DFT results

| Formula | Space group | System | Functional | Remark | Result |
|---|---|---|---|---|---|
| TiFe3PtNi | Pm | on the lattice of MnFe3PtNi | LAK | doubtful | net magnetic moment 1.19 μB/atom |
| SrCa4MgO6 | C2/m, No. 12 | - | PBEsol | - | onset of strong absorption (10 per μm) 4.223 eV; reflectance at 589 nm 11.82 %; refractive index at 589 nm 2.048; extinction coefficient at 589 nm 0.000; refractive index at 193 nm 2.248; extinction coefficient at 193 nm 0.716 |
| InAl3N2As2 | R3m | - | MACE-MPA-0 (machine-learned potential) | - | bulk modulus 92 GPa |
| Ba2Bi2O5 | P2_1/c, No. 14 | 3 GPa | N12 | - | mean electron effective mass 0.59 m_e |
| BaLaS2F | P4/nmm, No. 129 | - | revPBE0 | - | computed band gap 2.10 eV |
| Rb2LiNF6 | Fm-3m, No. 225 | - | HSE06 | - | lattice constant a 8.085 Å; density 3.844 g/cm³; mean distance to the nearest neighbour 2.068 Å |
| HfN | P63/mmc | - | GW (G0W0@PBE) | - | density of states within about 0.2 eV of the Fermi level 0.240 states/eV per atom |
| Sr2PdH4 | I4/mmm, No. 139 | - | vdW-DF-cx | - | hole mass (harmonic mean over directions) 1.094 m_e |
| CaCrO2 | P4/mmm, No. 123 | - | PBEsol | not the ground state; doubtful | spin polarisation near the Fermi level 49.53 % |
| ordered Ta0.25Nb0.75As | P2_1/m, No. 11 | 3 GPa | PBEsol | - | density of states within about 0.4 eV of the Fermi level 0.468 states/eV per atom |
| ordered CsLaS0.5Se1.5 | P3m1, No. 156 | - | optPBE-vdW | - | mean electron effective mass 0.66 m_e |
| CdGa2O4 | R3m, No. 160 | - | PBEsol | - | shear modulus (Hill average) 52.40 GPa; Young's modulus (Hill average) 142.4 GPa; elastic constant C11 254.2 GPa; elastic constant C12 128.6 GPa; elastic constant C13 116.7 GPa |